Calculated properties

Compound, Space group, System, Theory, Remark, Result, observed
Hf1 Ir2 Mg1, Fm-3m, -, PBEsol, -, crystal density 15.44 g/cc; D(EF) 0.07 per eV per atom, -
Bi1 Cs1 Pb1 S3, P3m1, -, HSE06, -, computed bandgap energy 1.61 eV, -
Br4 O1 V2, C2/m, -, r²SCAN+rVV10, -, computed bandgap energy 1.32 eV, -
NaLiCdO2, P3m1, -, r2SCAN, -, computed bandgap energy 1.49 eV, -
In2 Li1 Mg2, Cmmm, -, r2SCAN, -, E_f -0.21 eV/atom, -
As1 O5 Ta1, Pnma, -, r2SCAN, -, crystal density 5.81 g/cc; energy above the convex hull of competing phases -49 meV/atom; energy of cohesion 5.79 eV/atom, -
Cu1 P1 Zn1, F-43m, -, HSE06, -, optical dielectric constant 14.98; lowest zone-center optical phonon frequency 112 cm-1; highest phonon frequency at Γ with the non-analytical term correction 289 cm-1, -
Ga2 O6 U1, P-31m, -, DD-r²SCANH with spin-orbit coupling, -, computed bandgap energy 3.25 eV, -
H1 O2 Sc1, R3m, -, r²SCAN+rVV10, -, E_f -2.83 eV/atom, "H1 O2 Sc1 (orthorhombic): formation enthalpy = -1093.3 kJ/mol, or -2.8328 eV/atom (298 K)"
Lu1 Tc1 Y2, Pnma, -, "a learned potential, quasi-harmonic to first order, on a structure that the potential relaxed and DFT didn't", -, linear thermal expansion coefficient αc at 300 K calculated with a machine learning interatomic potential -3.0 10⁻⁶/K, -
3R-AgScO2, -, -, HSE06, -, net spin moment 0.00 μ_B/atom, -
Hf1 Mg1 Os2, Fm-3m, -, r2SCAN, -, crystal density 15.12 g/cc; energy of cohesion 6.22 eV/atom; D(EF) 0.962 per eV per atom, -
I2 Pt1, P2_1/c, "temperature: 300, doping: 18", r2SCAN, -, "conductivity effective mass mc* at an electron concentration of 10¹⁸ cm⁻³ and 300 K 0.48 m_0; Nv*K* (n-type, n = 10¹⁸ cm⁻³, T = 300 K) 2.5; n-type PF_max (best axis, 300 K, τ = 10 fs) 11.8 μW/(cm K²); p-type conductivity effective mass (10¹⁸ cm⁻³, 300 K) 1.45 m_0; Nv*K* at 300 K and a hole density of 10¹⁸/cm³ 1.7; best-axis power factor S²σ at optimal hole doping at 300 K for a relaxation time of 10 fs 18.7 μW/(cm K²)", -
Cu4 Te4 Tl1, C2/m, -, r²SCAN+rVV10, -, E_f -0.12 eV/atom, -
CsNbO2F2, P4/mmm, -, HSE06, -, computed direct band gap 3.69 eV, -
Al3 Be3 C3 N1, R3m, -, r2SCAN, -, net spin moment 0.00 μ_B/atom, -
Au2 Ba1 Cu1 Te3, P2_1/m, -, r2SCAN, -, mean atomic volume 31.6 Å³/atom, -
Ag1 As1 Li2, Cmcm, -, r²SCAN+rVV10, -, E_f -0.50 eV/atom, -
Bi1 Pt1 S1, P2_13, -, "r²SCAN, from the optical spectrum", -, "ωp,intra 2.94 eV", -
Bi1 Br3, R-3c, -, HSE06+D3, -, computed direct band gap 2.54 eV; crystal density 5.75 g/cc; energy above the convex hull of competing phases 23 meV/atom, Bi1 Br3 (P21/c): density = 5.6 g/cm³
Mg1 Sb1 Tl1, P4/nmm, -, r²SCAN+rVV10, without LO-TO splitting, highest optical phonon frequency at Γ 230 cm-1, -
Ba3 O7 Zr2, I4/mmm, temperature: 300, Boltzmann equation in r²SCAN, -, "average lattice thermal conductivity at 300 K (r2SCAN) 3.42 W m⁻¹ K⁻¹; lowest directional κL at 300 K (r2SCAN, phonon BTE) 2.25 W m⁻¹ K⁻¹; max-to-min anisotropy ratio of the phonon thermal conductivity at 300 K from r²SCAN BTE calculations 1.78; average phonon broadening relative to mode frequency at 300 K from the BTE with the r2SCAN functional 4.0 %; off-diagonal share of the lattice thermal conductivity at 300 K from r2SCAN Boltzmann transport 13 %", -
Au2 Cs3 Pt1, P6_3/mmc, -, r²SCAN+rVV10, -, transparency bandwidth above the lowest plasmon energy 0.00 eV; width of the spectral range with hyperbolic behavior 0.92 eV; C* value in CIELAB colour space 5; L* 60; redness (a*) 5; colour coordinate b* 2, -
Au1 Br4 Tl1, I4/mcm, -, DD-RSH-CAM with spin-orbit coupling, -, computed difference between the lowest direct and fundamental band gaps (E_dir − Eg) in DD-RSH-CAM 0.04 eV, -